DFT results

4H-CSi [#186], Se substitutional on C, 4H polytype, hexagonal (h) C site, neutral
functional: r2SCAN
displacement of Se from the lattice site: 0.12 Å